With r2SCAN + Boltzmann transport with electron-phonon scattering, we obtain for Rh2P (Fm-3m) (remark: this method missed its lab check on Hall coefficients for a constant mean free path) an ordinary low-field Hall coefficient R_H at 295 K (negative for electrons) of 2.39 ×10⁻¹⁰ m³/C and a phonon-limited Hall mobility μ_H at 295 K of 62 cm²/Vs. Calculations on C1 Mo2 (Pbcn) (relaxed using the r2SCAN functional, a the shortest axis and b the longest) with LAK + Boltzmann transport with a constant relaxation time (remark: the same calculation in r2SCAN missed its lab check on Hall coefficients for a constant mean free path) yield a low-field ordinary Hall constant at 295 K for a field applied along the a direction (positive if hole-like) of -3.64 ×10⁻¹⁰ m³/C, a 295 K ordinary Hall coeff. (low field, B along b, − for electrons, + for holes) of 0.039 ×10⁻¹⁰ m³/C, a low-field ordinary R_H (295 K, H ∥ c) of -2.55 ×10⁻¹⁰ m³/C and an ordinary Hall effect (OHE) coefficient averaged over orientations at 295 K (weak field, negative for electrons) of -2.05 ×10⁻¹⁰ m³/C.